- polar orthorhombic (Pca21) HfO2 with Mg on 3.12% of the cation sites and compensating vacancies on 1.56% of the O sites, clamped to the polar phase's (111) plane at -2% biaxial strain, in its own lowest orientation, one quasi-random Hf31MgO63 cell: r2SCAN+rVV10 (remark: not checked against measurements) film energy relative to the polar orthorhombic phase (Pca2_1) film 0.0 meV per formula unit
- amorphous InGaZnO4 quenched at 3 K/ps, O atom (bonded to 2 In and 1 Ga at 1.88 to 2.35 Å), pristine structure from quench run 3: HSE06 on r2SCAN geometries (remark: such values missed their lab check; a learned potential made the glass; the sign means little, as η is near 1) oxygen-17 quadrupolar coupling C_Q 4.63 MHz
- the reaction SiI2CH3* → CH3* + SiI2* on Si-terminated ZrSi2(021) (axes c < a < b): harmonic transition-state theory on rev-vdW-DF2 (remark: this method missed its lab check on barriers; only an estimate, as no saddle converged) 200 °C forward rate constant, log10(k/s⁻¹) -2.5, 300 °C forward rate constant, log10(k/s⁻¹) 0.2, 400 °C forward rate constant, log10(k/s⁻¹) 2.0, log10 k_b (s⁻¹ per site, unit coverages) at 300 °C -2.9
- adsorbed N2 on bare Cu(111), molecular adsorbate, areal density 1.14 nm⁻²: rev-vdW-DF2 d_min(N_ads-Cu_surf) 2.00 Å